First-principles data

Q: What does PBEsol give for a (001) thin film of HfO2 (thickness ~10 Å, Se replacing the outermost O atoms)?
A: The electron affinity is 4.36 eV.

Q: What does PBE+D3(BJ) give for a two-dimensional crystal of In2SeS [Cm] (1-layer) (remark: doubtful)?
A: The electron affinity is 3.76 eV.

Task: estimate the PBEsol result for SnGeTe2(11-20) [C2/m] (film 8.6 angstroms in thickness).
Answer: electron affinity 4.09 eV

Q: What does rSCAN give for ZnHg2Te3(010) [Imm2] (film 13.8 angstroms in thickness)?
A: The electron affinity is 4.33 eV.

Q: What does r2SCAN give for ZnSiO3(100) [C2/m] (film 17.6 angstroms in thickness)?
A: The electron affinity is 4.56 eV.

Task: estimate the PBE+D3 result for AgNaO(110) [I4/mmm] (film 6.6 angstroms in thickness).
Answer: electron affinity 2.17 eV

Task: estimate the PBE+D3 result for the (010) surface of Cd4S3Se [Cm] (6.4 Å film).
Answer: electron affinity 3.77 eV

Q: What does PBE give for hexagonal Na3P(0001) [P63/mmc] (film 4.4 angstroms in thickness)?
A: The electron affinity is 2.14 eV.

Q: What does RPBE give for the (0001) surface of Zn2Ti3O8 [R-3m] (14.1 Å film)?
A: The electron affinity is 4.03 eV.

Q: What does PBEsol give for a two-dimensional crystal of Zr3ClF5 (remark: doubtful)?
A: The electron affinity is 2.76 eV.

Task: estimate the r2SCAN result for chalcopyrite GaAgSe2(110) (film 4.2 angstroms in thickness).
Answer: electron affinity 3.66 eV

Q: What does PBE give for phenacite-type Ge3N4(0001) (film 7.7 angstroms in thickness)?
A: The electron affinity is 5.16 eV.

Q: What does PBEsol give for Al2NP(11-20) [R3m] (film 8.6 angstroms in thickness)?
A: The electron affinity is 4.37 eV.

Task: estimate the optB88-vdW result for AlGaB2N4(11-20) [P3m1] (film 4.3 angstroms in thickness).
Answer: electron affinity 3.76 eV

Task: estimate the PBE result for CdSb2(100) [Pna21] (film 17.0 angstroms in thickness).
Answer: electron affinity 3.63 eV

Task: estimate the PBEsol result for Ga3PAsSb(11-20) [P3m1] (film 4.1 angstroms in thickness).
Answer: electron affinity 3.77 eV

Q: What does LDA give for SnHfZn2O6(010) [P21/c] (film 8.0 angstroms in thickness)?
A: The electron affinity is 4.58 eV.

Q: What does PBE0@PBE give for GaAl2In3N6(010) [Cm] (film 5.0 angstroms in thickness)?
A: The electron affinity is 4.02 eV.

Experimentally, the (110) surface of GaAs (F-43m) has an electron affinity of 4.07 eV (single crystal, (110) face, photoelectric threshold minus gap).
Q: What does LDA give for the (110) surface of zinc-blende GaAs [F-43m] (14.2 Å film)?
A: The electron affinity is 4.34 eV.

Task: estimate the PBE0@PBE result for ZrS2(010) [P21/c] (film 12.7 angstroms in thickness).
Answer: electron affinity 2.57 eV

Task: estimate the PBE+D3(BJ) result for a two-dimensional crystal of Bi2Sb2STe5 [Pm] (2 ML) (remark: doubtful).
Answer: electron affinity 4.72 eV

In experiments on KCl (Fm-3m), the electron affinity is 0.4 eV.
Task: estimate the LDA result for B1 KCl(001) (film 12.5 angstroms in thickness).
Answer: electron affinity 1.41 eV

Q: What does r2SCAN give for TaLi2SbO6(11-20) [R-3] (film 10.4 angstroms in thickness)?
A: The electron affinity is 4.45 eV.

Task: estimate the HSE06@PBE result for the (010) surface of BaGa2As2 [P21/c] (4.9 Å film).
Answer: electron affinity 2.73 eV